First-principles data

CNH2(a) → CNH(a) + H(a) on CoSi2(110)-Co/Si by rev-vdW-DF2 -> N-H distance in the transition state (breaking bond) 1.51 Å, magnitude of the transition state's imaginary frequency (rigid slab) 1131 cm-1, net Bader charge on the adsorbate in the transition state -0.92 e, zero-point correction to the forward barrier -0.24 eV
reaction Hf(N(CH3)2)3(NH3)(Cp)* → Hf(N(CH3)2)3(NH2)(Cp)* + H* on Hf/N-terminated HfN(100) by rev-vdW-DF2 (remark: a much lower path may exist) -> N-H distance in the transition state (breaking bond) 1.25 Å, magnitude of the transition state's imaginary frequency (rigid slab) 1086 cm-1, net Bader charge on the adsorbate in the transition state -0.41 e, zero-point correction to the forward barrier -0.13 eV
reaction Ta(NH2)Cp(CO)2* → TaCp(NH)(CO)2* + H* on N-terminated ε-TaN(10-11) by rev-vdW-DF2 -> N-H distance in the transition state (breaking bond) 1.21 Å, magnitude of the transition state's imaginary frequency (rigid slab) 578 cm-1, net Bader charge on the adsorbate in the transition state -2.36 e, zero-point correction to the forward barrier -0.16 eV
NH2(ads) → NH(ads) + H(ads) on Al-terminated NiAl(100) by rev-vdW-DF2 -> N-H distance in the transition state (breaking bond) 1.60 Å, magnitude of the transition state's imaginary frequency (rigid slab) 1309 cm-1, net Bader charge on the adsorbate in the transition state -1.85 e, zero-point correction to the forward barrier -0.23 eV
the reaction N2H4* → NH2NH* + H* on Mo(321) precovered with 3.6 N(CH3)2 per nm², 1.11 nm² cell by rev-vdW-DF2 -> N-H distance in the transition state (breaking bond) 1.31 Å, magnitude of the transition state's imaginary frequency (rigid slab) 1164 cm-1, net Bader charge on the adsorbate in the transition state -0.35 e, zero-point correction to the forward barrier -0.17 eV